Simulation summary

Within r2SCAN, Hf1 O6 Pb2 Ru1 in I4/m, #87 is found to have a density of states N(E) averaged over approximately E$_{F}$ ± 0.4 eV of 0.260 states/eV per atom, an electron spin polarization in an energy window around E$_{F}$ of -98.99 % and a largest on-site spin moment of 1.236 μ_B.

Within HSE06, an As$_{\mathrm{Si}}$ center (site 3 of 3) in orthorhombic Ca$_{2}$RhPt$_{3}$Si$_{4}$ in #21 (1 in 12) is found to have a density of states N(E) averaged over approximately E$_{F}$ ± 0.4 eV of 0.291 states/eV per atom.

A Cr$_{\mathrm{Mn}}$ center in tetragonal MnPt$_{4}$PdAs in #123 (1 in 4) was studied in PBEsol, where its density of states N(E) averaged over approximately E$_{F}$ ± 0.4 eV equals 0.481 states/eV per atom, its electron spin polarization in an energy window around E$_{F}$ equals 51.43 %, its cell spin magnetic moment equals 16.52 μ_B and its largest on-site spin moment equals 3.983 μ_B.

A V$_{\mathrm{Ta}}$ (q = 0) center (site 3 of 3) in monoclinic Ta$_{5}$WC$_{6}$ in #12 (36-atom cell) was studied in PBEsol, where its density of states N(E) averaged over approximately E$_{F}$ ± 0.4 eV equals 0.283 states/eV per atom.

A La$_{\mathrm{Ba}}$ center (next to 2 Ga and 6 Pt) in triclinic Ba$_{3}$Pt$_{3}$Ga in #2 (1 in 12) was studied in PBEsol, where its density of states N(E) averaged over approximately E$_{F}$ ± 0.4 eV equals 0.472 states/eV per atom.

Within HSE06, a Zr$_{\mathrm{Al}}$ center (6-fold site) in trigonal Pt$_{2}$Al$_{3}$ in #164 (1 in 18) is found to have a density of states N(E) averaged over approximately E$_{F}$ ± 0.4 eV of 0.193 states/eV per atom.

monoclinic Li$_{7}$Mn$_{5}$O$_{12}$ in #10 was studied in LDA, where its density of states N(E) averaged over approximately E$_{F}$ ± 0.4 eV equals 0.296 states/eV per atom, its electron spin polarization in an energy window around E$_{F}$ equals -96.02 % and its largest on-site spin moment equals 2.257 μ_B.

Within r2SCAN, K substituting for Ba in Ba2SrGa in P4/mmm (1 in 16) is found to have a density of states N(E) averaged over approximately E$_{F}$ ± 0.4 eV of 0.957 states/eV per atom.

A neutral Al-on-S antisite in Zr3AlS in Cmcm (30-atom cell) was studied in r2SCAN, where its density of states N(E) averaged over approximately E$_{F}$ ± 0.4 eV equals 0.633 states/eV per atom.

An Al$_{\mathrm{Si}}$ center (4-fold site) in tetragonal SrRuSi$_{3}$ in #107 (1 in 27) was studied in PBEsol, where its density of states N(E) averaged over approximately E$_{F}$ ± 0.4 eV equals 0.494 states/eV per atom.

Within r2SCAN, a Sn$_{\mathrm{Ti}}$ center (14-fold site) in tetragonal Ti$_{6}$In$_{2}$N in #123 (4.17% Sn) is found to have a density of states N(E) averaged over approximately E$_{F}$ ± 0.4 eV of 1.100 states/eV per atom.

A H$_{\mathrm{i}}$ (q = 0) center in trigonal In$_{5}$AlN$_{2}$As$_{4}$ in #156 (36-atom cell) was studied in LDA, where its density of states N(E) averaged over approximately E$_{F}$ ± 0.4 eV equals 0.128 states/eV per atom.

A V$_{\mathrm{Ti}}$ (q = 0) center in rhombohedral TiNb$_{2}$Ru$_{4}$Al in #166 (32-atom cell) was studied in PBEsol, where its density of states N(E) averaged over approximately E$_{F}$ ± 0.4 eV equals 0.242 states/eV per atom.

Within SCAN, a Sn$_{\mathrm{Al}}$ center (site 2 of 5) in tetragonal RuPt$_{2}$Ni$_{2}$Al$_{5}$ in #99 (4% Sn) is found to have a density of states N(E) averaged over approximately E$_{F}$ ± 0.4 eV of 0.357 states/eV per atom.

Within HSE06, tetragonal La$_{2}$Pd$_{4}$Ge$_{3}$As in #99 is found to have a density of states N(E) averaged over approximately E$_{F}$ ± 0.4 eV of 0.371 states/eV per atom.

orthorhombic VWIr$_{2}$ in #74 was studied in HSE06, where its density of states N(E) averaged over approximately E$_{F}$ ± 0.4 eV equals 0.409 states/eV per atom.

Within PBEsol, Y6Ru5Ag in Immm is found to have a density of states N(E) averaged over approximately E$_{F}$ ± 0.4 eV of 0.640 states/eV per atom, a Hill shear modulus of 46.19 GPa, an E$_{VRH}$ of 122.3 GPa, a Poisson's ratio ν$_{H}$ in the Hill approximation of 0.324, a speed of sound (longitudinal, polycrystalline) of 4.668 km s⁻¹ and an aggregate shear-wave velocity V$_{S}$ of 2.380 km s⁻¹.

monoclinic Au$_{6}$AgSn$_{5}$ in #6 was studied in PBEsol, where its density of states N(E) averaged over approximately E$_{F}$ ± 0.4 eV equals 0.373 states/eV per atom.

Within AM05, cubic Ti$_{4}$Mn$_{4}$VFe$_{3}$Al$_{4}$ in #215 (remark: doubtful) is found to have a density of states N(E) averaged over approximately E$_{F}$ ± 0.4 eV of 1.124 states/eV per atom, an electron spin polarization in an energy window around E$_{F}$ of -30.08 % and a largest on-site spin moment of 2.352 μ_B.

Within optB88-vdW, Zr3C2Sn in P63/mmc is found to have a density of states N(E) averaged over approximately E$_{F}$ ± 0.4 eV of 0.275 states/eV per atom.

A V$_{\mathrm{Ru}}$ (q = 0) center in monoclinic RuRhTe$_{4}$ in #14 (24-atom cell) was studied in PBEsol, where its density of states N(E) averaged over approximately E$_{F}$ ± 0.4 eV equals 0.398 states/eV per atom.

tetragonal Ca$_{2}$RhIr$_{3}$Sn$_{4}$ in #115 was studied in LDA, where its density of states N(E) averaged over approximately E$_{F}$ ± 0.4 eV equals 0.508 states/eV per atom.

Within PBEsol, a Co$_{\mathrm{Al}}$ center in L12 Ni$_{3}$Al (1 in 8) is found to have a density of states N(E) averaged over approximately E$_{F}$ ± 0.4 eV of 0.953 states/eV per atom, an electron spin polarization in an energy window around E$_{F}$ of -33.15 %, a cell spin magnetic moment of 9.1 μ_B and a largest on-site spin moment of 1.948 μ_B.

cubic Ni$_{4}$AgIn in #216 was studied in LDA (remark: not the ground state; doubtful), where its density of states N(E) averaged over approximately E$_{F}$ ± 0.4 eV equals 1.025 states/eV per atom.

Within r²SCAN+D3(BJ)-ATM, a Sn$_{\mathrm{Cu}}$ (q = 0) center in tetragonal Pd$_{2}$CuSn in #123 (32-atom cell) is found to have a density of states N(E) averaged over approximately E$_{F}$ ± 0.4 eV of 0.423 states/eV per atom.

rhombohedral Li$_{8}$IrO$_{6}$ in #148 was studied in r2SCAN, where its density of states N(E) averaged over approximately E$_{F}$ ± 0.4 eV equals 0.230 states/eV per atom, its electron spin polarization in an energy window around E$_{F}$ equals -53.81 % and its largest on-site spin moment equals 0.577 μ_B.

Sc6ZnIn in P4/mmm was studied in optB88-vdW, where its density of states N(E) averaged over approximately E$_{F}$ ± 0.4 eV equals 1.404 states/eV per atom.

Within HSEsol, a V$_{\mathrm{Al}}$ (q = 0) center (site 1 of 3) in triclinic Ti$_{2}$Al$_{5}$ in #2 (28-atom cell) is found to have a density of states N(E) averaged over approximately E$_{F}$ ± 0.4 eV of 0.465 states/eV per atom.

Within HSE06, a Ga$_{\mathrm{Cr}}$ center in AlB2-type CrB$_{2}$ (1 in 8) is found to have a density of states N(E) averaged over approximately E$_{F}$ ± 0.4 eV of 0.162 states/eV per atom, an electron spin polarization in an energy window around E$_{F}$ of 11.31 %, a cell spin magnetic moment of 16.25 μ_B and a largest on-site spin moment of 2.479 μ_B.

Within r2SCAN, orthorhombic Pt$_{2}$GeBi in #57 is found to have a density of states N(E) averaged over approximately E$_{F}$ ± 0.4 eV of 0.429 states/eV per atom.

Within r²SCAN+SOC, a Pd$_{\mathrm{i}}$ (q = 0) center in hexagonal YPtPdIn in #186 (32-atom cell) is found to have a density of states N(E) averaged over approximately E$_{F}$ ± 0.4 eV of 0.479 states/eV per atom.

A V$_{\mathrm{Mg}}$ (q = 0) center (site 2 of 2) in tetragonal Ca$_{2}$Mg$_{5}$As$_{3}$N$_{2}$ in #139 (24-atom cell) was studied in r2SCAN, where its density of states N(E) averaged over approximately E$_{F}$ ± 0.4 eV equals 0.637 states/eV per atom.